DFT results

crystal, symmetry, functional, result
Zr2Ru12Si7, P-6, DFT-r2SCAN, interband ε2 (3 eV) 18; interband ε2 (5 eV) 9.8
La12Co6Ge, Im-3, DFT-r2SCAN, density 6.71 g/cm³
BaAl(BO3)F2, P-62c, DFT-r2SCAN, energy above hull 0.0 meV/atom; cohesive energy 6.21 eV/atom; density 4.47 g/cm³
Ce1 La2 Rb2 S6, C2/m, r²SCAN+rVV10, quadrupole coupling size (La) 41.0 MHz; highest NQR line (La) 8.78 MHz; field gradient Vzz (Ce) 7.38 ×10²¹ V/m²; field gradient's asymmetry (Ce) 0.19